{"compound": "Rh2InP", "space_group": "Pmmn", "system": "(100) surface, 3.5 Å film", "method": "DFT-r2SCAN", "mean nearest-neighbor separation [Å]": 2.350, "slab thickness d between the centres of the outermost atoms [Å]": 2.336, "minimum interatomic distance [Å]": 2.265}
{"compound": "(1 0 1)-oriented tetragonal Al₂Ru surface", "space_group": "No. 139", "system": "5.9 Å thick film", "method": "DFT-r2SCAN", "mean nearest-neighbor separation [Å]": 2.515, "slab thickness d between the centres of the outermost atoms [Å]": 4.719, "minimum interatomic distance [Å]": 2.508}
{"compound": "BeZnS2", "space_group": "Pna21", "system": "(100) surface, 15.5 Å film", "method": "DFT-HSE06", "mean nearest-neighbor separation [Å]": 2.130, "slab thickness d between the centres of the outermost atoms [Å]": 13.93, "minimum interatomic distance [Å]": 1.964}
{"compound": "(0 1 0)-oriented monoclinic IrV₂Te₆ surface", "space_group": "No. 12", "system": "7.9 Å thick film", "method": "DFT-PBEsol", "mean nearest-neighbor separation [Å]": 2.551, "slab thickness d between the centres of the outermost atoms [Å]": 6.555, "minimum interatomic distance [Å]": 2.499}
{"compound": "Ni3Cu7", "space_group": "C2/m", "system": "(010) surface, 5.3 Å film", "method": "DFT-r2SCAN", "mean nearest-neighbor separation [Å]": 2.460, "slab thickness d between the centres of the outermost atoms [Å]": 3.582, "minimum interatomic distance [Å]": 2.435}
{"compound": "(1 0 0)-oriented orthorhombic Ni₂SrSi surface", "space_group": "No. 59", "system": "4.0 Å thick film", "method": "DFT-r2SCAN", "mean nearest-neighbor separation [Å]": 2.408, "slab thickness d between the centres of the outermost atoms [Å]": 2.320, "minimum interatomic distance [Å]": 2.200}
{"compound": "(1 0 0)-oriented tetragonal TiHfB₄ surface", "space_group": "No. 119", "system": "8.0 Å thick film", "method": "DFT-r2SCAN", "mean nearest-neighbor separation [Å]": 1.958, "slab thickness d between the centres of the outermost atoms [Å]": 6.596, "minimum interatomic distance [Å]": 1.708}
{"compound": "(0 1 0)-oriented monoclinic Sc₆Ge₂PTe₃ surface", "space_group": "No. 12", "system": "11.8 Å thick film", "method": "DFT-r2SCAN", "mean nearest-neighbor separation [Å]": 2.719, "slab thickness d between the centres of the outermost atoms [Å]": 10.34, "minimum interatomic distance [Å]": 2.558}
{"compound": "(0 1 0)-oriented orthorhombic Mo₃Nb₂Ti surface", "space_group": "No. 38", "system": "11.4 Å thick film", "method": "DFT-r2SCAN", "mean nearest-neighbor separation [Å]": 2.699, "slab thickness d between the centres of the outermost atoms [Å]": 9.209, "minimum interatomic distance [Å]": 2.654}
{"compound": "triclinic VNICl₃", "space_group": "No. 2", "system": "isolated sheet, 2 monolayers", "method": "HSE06+D3", "mean nearest-neighbor separation [Å]": 2.007, "geometric thickness (center to center of the outermost atoms) [Å]": 13.49, "average layer spacing d_avg [Å]": 7.764}
{"compound": "AuYSi", "system": "slab cut parallel to the (001) plane, thickness: approx. 12 Å, indexing: ordered cell, substitution: Nd for outermost Y", "method": "DFT-PBEsol", "mean nearest-neighbor separation [Å]": 2.691, "geometric thickness (center to center of the outermost atoms) [Å]": 10.81, "distance from a substituted site to the nearest host atom in the film [Å]": 3.009}
{"compound": "CoMnS3", "space_group": "P21/m", "system": "(010) surface, 9.8 Å film", "method": "DFT-PBEsol", "remark": "doubtful", "mean nearest-neighbor separation [Å]": 2.156, "slab thickness d between the centres of the outermost atoms [Å]": 8.983, "minimum interatomic distance [Å]": 2.078}